Q: What does ωB97M-V//ωB97X-D3(BJ) give for the gas-phase dissociation i-C4H10⁺ → iPr + CH3⁺ (parent molecule: isobutane) (remark: not checked against measurements)?
A: The dissociation energy at 0 K is 3.19 eV.

Task: estimate the HSE06 (partly with r2SCAN force constants) + T-matrix and Boltzmann transport result for interstitial As (As(i)) in aluminum nitride (AlN) (1×10²⁰ cm⁻³ of defects in the -1 charge state, neglecting phonon-carrier scattering) (remark: the same calculation in r2SCAN missed its lab check on dopants that give free carriers; the defect's scattering is probably a little low; rough, as a distortion around the defect is nearly unstable).
Answer: mean phonon-defect scattering rate from the force-constant change alone (2 THz) 22 ns⁻¹, mean phonon-defect scattering rate from the force-constant change alone (3 THz) 310 ns⁻¹, mean phonon-defect scattering rate from the force-constant change alone (4 THz) 77 ns⁻¹, mean phonon-defect scattering rate from the force-constant change alone (6 THz) 210 ns⁻¹, mean phonon-defect scattering rate from the force-constant change alone (8 THz) 190 ns⁻¹ and mean phonon-defect scattering rate from the force-constant change alone (12 THz) 190 ns⁻¹

Q: What does r2SCAN give for an O atom (bonded to 1 In and 3 Zn; 3.61 Å from the defect) at an O vacancy holding two H (charge +2; as one H on metal and a hydroxyl; the missing O was bonded to 1 In and 3 Zn; nearest metals Zn at 1.9 Å, Zn at 2.2 Å, In at 2.3 Å, Zn at 2.8 Å and Zn at 3.1 Å) in amorphous In-Zn oxide (In:Zn = 1:5) (remark: such values missed their lab check; a learned potential made the glass; the sign means little, as η is near 1)?
A: The quadrupole coupling C_Q of ¹⁷O is -1.14 MHz and the field-gradient asymmetry η is 0.91.

Task: estimate the r2SCAN+rVV10 result for the tetragonal (P42/nmc) phase of Hf0.5Zr0.5O2 doped with Gd on 6.25% of cation sites, with 1.56% of the O sites vacant for charge compensation (epitaxially strained to the (111) plane of the polar phase at +2% biaxial strain, in its own lowest-energy orientation, single Hf15Zr15Gd2O63 SQS) (remark: this method missed its lab check; the tetragonal cell is distorted, and is tetragonal only on average).
Answer: energy relative to the polar Pca21 film 8.9 meV per formula unit

Q: What does harmonic transition-state theory on rev-vdW-DF2 give for the cleavage of adsorbed CCCC into CCC* and C* at the PtSi(011) surface terminated by Si atoms (Miller indices for b < a < c) (remark: this method missed its lab check on barriers; the surface itself rearranges)?
A: The log10 of the forward rate constant in s⁻¹ (200 °C) is -17.8, the log10 of the forward rate constant in s⁻¹ (300 °C) is -12.5, the log10 of the forward rate constant in s⁻¹ (400 °C) is -8.8 and the log10 of the backward rate constant in s⁻¹ (300 °C, per site at unit coverages) is 6.4.

Task: estimate the ωB97M(2)//PBE0-D3(BJ) result for the gas-phase reaction TeH(tBu) → TeH + tBu (remark: spin-orbit coupling is treated only roughly).
Answer: bond dissociation enthalpy at 298 K 207.7 kJ/mol

Q: What does rev-vdW-DF2 give for HCO(ads) → CH(ads) + O(ads) on Si-terminated IrSi(011) (axes b < a < c)?
A: The C-O distance in the transition state (breaking bond) is 2.22 Å, the magnitude of the transition state's imaginary frequency (rigid slab) is 230 cm-1, the net Bader charge on the adsorbate in the transition state is -1.37 e and the zero-point correction to the forward barrier is -0.08 eV.

Task: estimate the ωB97M-V/SMD//B3LYP-D4 result for the aqueous reaction H2O + [BF2(OH)(OSiH3)]⁻ → [BF2(OH)2]⁻ + SiH3(OH) (pure water as a continuum only, non-dissociated solutes at 1 mol/L) (remark: checked against only a few measurements).
Answer: Gibbs energy of reaction at 25 °C 5.6 kJ/mol and electronic energy of reaction 18.6 kJ/mol

Task: estimate the CCSD(T)//ωB97X-D3(BJ) result for the gas-phase electron-impact dissociative ionization BeCl + e⁻ → Be⁺ + Cl + 2e⁻ (remark: not checked against measurements).
Answer: thermochemical threshold energy at 0 K 13.14 eV

Task: estimate the PBEsol result for the band of the bend of CH bonded to three C (mixed with the motion of the slab's own bonds; 32 modes per cell) on H-terminated diamond(111) (one H per surface C atom) (cell area 0.9 nm²).
Answer: harmonic wavenumber (intensity-weighted mean) 1180 cm-1

Task: estimate the harmonic transition-state theory on rev-vdW-DF2 result for the reaction Ru(acac)2* + O* → Ru(acac)* + CH3C(O)2CHC(CH3)O* on Ru(10-15) (acac: acetylacetonate) (remark: this method missed its lab check on barriers; a much lower path may exist).
Answer: log10 of the forward rate constant in s⁻¹ (200 °C, per site at unit coverages) -12.8, log10 of the forward rate constant in s⁻¹ (300 °C, per site at unit coverages) -8.4, log10 of the forward rate constant in s⁻¹ (400 °C, per site at unit coverages) -5.3 and log10 of the backward rate constant in s⁻¹ (300 °C, per site at unit coverages) -3.9

Task: estimate the PBEsol (partly with r2SCAN force constants) + T-matrix and Boltzmann transport result for a Cl substitutional on As (Cl(As)) in indium arsenide (InAs) (charge state +2, free-carrier scattering neglected) (remark: the same calculation in r2SCAN missed its lab check on dopants that give free carriers; the defect's scattering is probably a little low; the host's gap nearly or wholly closes in this functional).
Answer: lattice thermal conductivity at 300 K (1e17 defects/cm³) 20.8 W/(m K), lattice thermal conductivity at 300 K (1e18 defects/cm³) 20.4 W/(m K), lattice thermal conductivity at 300 K (1e19 defects/cm³) 17.6 W/(m K), lattice thermal conductivity at 300 K (1e20 defects/cm³) 10.4 W/(m K) and lattice thermal conductivity at 300 K (1e21 defects/cm³) 4.33 W/(m K)

Task: estimate the ωB97M-V//ωB97X-D3(BJ) result for the gas-phase dissociation SeH(NHMe)⁻ (in loosely held pieces) → Se(NHMe)⁻ + H (remark: not checked against measurements).
Answer: dissociation energy at 0 K 1.76 eV

Task: estimate the ωB97M-V//ωB97X-D3(BJ) result for the gas-phase dissociation C2H4⁺ → CH2⁺ + CH2 (parent molecule: ethylene) (remark: not checked against measurements).
Answer: dissociation energy at 0 K 7.50 eV

Task: estimate the r2SCAN+rVV10 result for a gain peak (mostly the Si-H stretch of SiH bonded to three Si) in the infrared difference spectrum (after less before, reacting groups only, field normal to the surface, 20 cm-1 line width) of the step PH3(g) → PH2* + H* (at two bonded surface atoms (bare Si and bare Si)) on otherwise hydrogen-covered silicon (110) face (cell area 1.3 nm²) (remark: the product may have lower forms).
Answer: harmonic wavenumber 2164 cm-1

Q: What does ωB97M-V//ωB97X-D3(BJ) give for the gas-phase oxidative addition Ru(CH2CHCH2)2 + H2 → RuH2(CH2CHCH2)2 (remark: this method missed its lab check on transition metals' reaction enthalpies)?
A: The reaction enthalpy at 298 K is -92.4 kJ/mol, the Gibbs energy of reaction at 100 °C and 1 bar is -43.5 kJ/mol, the Gibbs energy of reaction at 200 °C and 1 bar is -29.8 kJ/mol, the Gibbs energy of reaction at 300 °C and 1 bar is -16.0 kJ/mol and the Gibbs energy of reaction at 400 °C and 1 bar is -2.1 kJ/mol.

Q: What does PBEsol give for wurtzite Ga0.75Sc0.25N doped with 8.33% Lu on the cation sites (cell and ions relaxed to zero stress, single Ga32Sc12Lu4N48 SQS cell) (remark: the same calculation in HSE06 missed its lab check)?
A: The theoretical band gap (counting any defect levels) is 2.3 eV.

Task: estimate the PBEsol result for a single W adatom on one layer of pseudomorphic Nb on Ta(110) (remark: the same calculation in r2SCAN+rVV10 missed its lab check on metal adatoms; the added element's arrangement is assumed).
Answer: adsorption energy from the free atom (negative if bound) -6.723 eV

Task: estimate the transition-state theory on rev-vdW-DF2//r2SCAN+rVV10 result for the reaction Hf(NMe2)4 → C8H23HfN4* + H* (by C-H scission; Hf(NMe2)4 = tetrakis(dimethylamido)hafnium) at a full inhibitor layer of pyridine (bound by pyridine → C5H4N* + ½ H2; 4.7 per nm²), less one molecule per cell, on bare W(110) slab (1.48 nm² supercell, gas pressure 10 Pa) (remark: not checked against measurements; the inhibitors move aside, over an unknown barrier; with estimated vibrations).
Answer: Arrhenius activation energy of the reaction from the adsorbed state (250 °C) 1.29 eV, log10 of the rate constant of the reaction from the adsorbed state in s⁻¹ (250 °C) -3.9, log10 of the reverse rate constant in s⁻¹ (250 °C) 10.3 and log10 of the reaction probability per collision (250 °C) -15.3

Q: What does r2SCAN+rVV10 give for an inhibitor layer of methoxytrimethylsilane (bound by SiMe3(OMe) → SiC4H11O* + ½ H2) on bare TiN(100) slab (1.78 nm² supercell) (remark: this method missed its lab check on layers' densities and losses; its electronic state is in doubt; this layer may not form)?
A: The saturation coverage (until sites run out or further molecules gain over 0.5 eV less than the first) is 2.2 molecules per nm².

Task: estimate the PBE0-D3(BJ) result for gaseous Zr(NMe2)4(NH2Me).
Answer: dipole moment 3.80 D, HOMO energy -5.08 eV, theoretical HOMO-LUMO gap 4.58 eV, zero-point energy 1026.5 kJ/mol, standard entropy at 298 K 699 J/(mol K) and harmonic wavenumber of the strongest infrared band 2946 cm-1

Task: estimate the HSE06 on r2SCAN+rVV10 geometries result for Hf0.5Zr0.5O2 (Pca2₁) doped with Ti at 6.25% of the cation sublattice ((001) thin film, in-plane biaxial strain -2%, one Hf15Zr15Ti2O64 quasirandom supercell, homogeneous ferroelectric switching along the Pbcm path in which O²⁻ penetrates the cation planes).
Answer: theoretical band gap (at the transition state) 4.7 eV

Task: estimate the ωB97X-D3(BJ) result for the bimolecular oxidative-addition reaction between Mo(CO)5(g) and H2O(g) producing MoH(OH)(CO)5(g).
Answer: reaction entropy at 298 K and 1 bar -129.4 J/(mol K) and zero-point contribution to the reaction enthalpy -1.8 kJ/mol

Q: What does ωB97M-V//ωB97X-D3(BJ) give for gaseous LaF (name: lanthanum monofluoride) (remark: spin-contaminated)?
A: The adiabatic ionization energy is 5.51 eV.

Q: What does HSE06 on r2SCAN geometries give for an O atom (bonded to 2 In and 1 Zn at 1.99 to 2.08 Å) in amorphous InGaZnO_x (In/Ga/Zn molar ratio 2/1/2) (pristine, quenched model 3) (remark: such values missed their lab check; a learned potential made the glass)?
A: The quadrupole coupling C_Q of ¹⁷O is 4.86 MHz.

Task: estimate the CCSD(T)//ωB97X-D3(BJ) result for the gas-phase dissociative ionization e⁻ + AlMe2(OiPr) → AlMe(OiPr) + CH3⁺ + 2 e⁻ (remark: not checked against measurements).
Answer: thermochemical threshold energy at 0 K 13.35 eV

Q: What does HSE06 ΔSCF on r2SCAN geometries give for the F-Si pair (F(O)–Si(In)) in bixbyite In2O3 in Ia-3, cubic (charge +2, on the In site with 6 O at 2.13 to 2.23 Å, atom: O with 1 Si at 1.69 Å and 2 In at 2.32 to 2.49 Å, 1.7 Å from the defect) (remark: such values missed their lab check)?
A: The core-level O 1s binding-energy shift (relative to the perfect crystal) is 1.26 eV.

Q: What does r2SCAN give for In at the bcc Mo Σ9 (221)[1-10] symmetric tilt GB (on a Mo site at a distance of 2.7 Å from the grain boundary plane, 1 solute atom per 0.89 nm² of boundary) (remark: this method missed its lab check)?
A: The segregation energy from a substitutional site in bulk Mo (negative if bound) is -0.18 eV.

Q: What does transition-state theory on RPBE//r2SCAN+rVV10 give for the reaction SiH3Cl(g) → SiH2Cl* + H* (dissociative adsorption) at neighbouring atoms of two dimers in one row (bare Ge and bare Ge) on 2×1-reconstructed clean Ge(001) (2.56 nm² surface cell) (remark: r2SCAN+rVV10 missed its lab check on barriers)?
A: The log10 of the rate of crossing the barrier in s⁻¹ (from the gas at 1 Torr, per free site, 300 °C) is -4.1, the log10 of the rate of crossing the barrier in s⁻¹ (from the gas at 1 Torr, per free site, 400 °C) is -3.2 and the log10 of the rate of crossing the barrier in s⁻¹ (from the gas at 1 Torr, per free site, 500 °C) is -2.6.

Q: What does ωB97M-V//r2SCAN+rVV10 give for the reaction [C2H3O2]* + MoO2Cl2 → Cl* + [C2H3O2]MoO2Cl at a full inhibitor layer of acetic acid (bound by AcOH + OH* → C2H3O2* + H2O; 3.4 per nm²) on non-crystalline SiO2 with 4.1 surface OH groups per square nanometer (1.45 nm² supercell) (remark: not checked against measurements; a higher saddle may lie on the way; an unconfirmed saddle; one patch of a glass that a learned potential made; the slab has a lower form)?
A: The transition-state energy (relative to the separated reactants) is 0.70 eV and the activation barrier (from the adsorbed state) is 1.51 eV.

Task: estimate the RPBE//r2SCAN+rVV10 result for the reaction S(surface) + H2O(g) → O(surface) + H2S(g) on single-layer MoS2 after substitution of 0.7 S/nm² by O (1.40 nm² surface cell) (remark: not checked against measurements).
Answer: mean reaction energy (from zero up to this coverage) 0.90 eV

Q: What does ωB97M-V//ωB97X-D3(BJ) give for gaseous NbF2Cl3 (name: trichlorodifluoroniobium) (remark: not checked against measurements)?
A: The vertical ionization energy is 12.37 eV, the adiabatic ionization energy is 10.67 eV, the vertical electron affinity is 2.10 eV, the adiabatic electron affinity is 3.23 eV and the anion vertical detachment energy is 3.65 eV.